Computed values

When ZnAlON (Pmc2₁) (element: Al) is calculated with GIPAW in r2SCAN-L, on the structure from r2SCAN, the average ²⁷Al chemical shift is 100 ppm and the maximum ²⁷Al CSA span Ω is 73 ppm.